CuFeP in P4/nmm; r2SCAN; ρ_calc: 6.92 g/cc; decomposition energy ΔE_d (compound minus competing phases): 114 meV per atom; cohesive energy: 4.17 eV/atom; N(E_F): 0.20 per eV per atom
MoGd2O4N in P-1; PBE; ρ_calc: 7.15 g/cc; decomposition energy ΔE_d (compound minus competing phases): 55 meV per atom; cohesive energy: 6.49 eV/atom
C28P10OCl6 in P1, nonmagnetic calculation; r2SCAN+rVV10; ρ_calc: 2.14 g/cc; cohesive energy: 6.02 eV/atom
La2GaAlO6 in P21/c; r2SCAN; ρ_calc: 6.88 g/cc; decomposition energy ΔE_d (compound minus competing phases): 6 meV per atom; cohesive energy: 6.42 eV/atom